DFT results

We ran r²SCAN on Ga2ZnAuCa (space group #44) and found that its lattice parameter a is 4.139 Å, its b-axis lattice constant is 4.235 Å and its unit cell dimension c is 11.16 Å.

When a neutral Pd-on-Zn antisite (site 3 of 3) in La2PdZn4Ga3 (space group P-4m2) (30-atom cell, from the pure elements) is calculated with HSE06 (remark: doubtful: it includes the strain energy of another functional's geometry), the E_form is -0.52 eV.

When the (010) surface of AgCdInS3 (space group Cm) (6.1 Å film) is calculated with PBEsol, the ionization energy is 5.65 eV.

When Se substituting for O (4-fold site) in Ca5Ir3O12 (space group P-62m) (1 in 24) is calculated with HSE06, the substitution energy is 2.75 eV.

We ran v2-sregTM on Ti2V2Mn (space group I4/mmm) and found that its density of states within about 0.2 eV of the Fermi energy is 1.125 states/eV per atom.

When the (11-20) surface of Cd5S3Te2 (space group R3m) (8.6 Å film) is calculated with HSE06, the mean distance to the closest neighbouring atom is 2.580 Å, the film thickness t from the outermost nuclear positions is 7.675 Å and the minimum atomic pair distance r_min is 2.470 Å.

When a neutral Mn vacancy in GdV4Mn3O12 (space group Im-3) (40-atom cell) is calculated with PBEsol+DMFT, the largest long-lived d-shell local moment in the paramagnetic state is 3.976 μ_B and the maximum short-time (τ = 0) d-shell moment is 4.045 μ_B.

When a sulfur dopant on an oxygen site (SO) (next to 3 Ni) in ZnNi3O7 (space group #148) (on 1 of 28 sublattice sites) is calculated with optB88-vdW, the computed maximum gap around the Fermi energy is 0.762 eV and the computed occupied-unoccupied gap is 0.762 eV.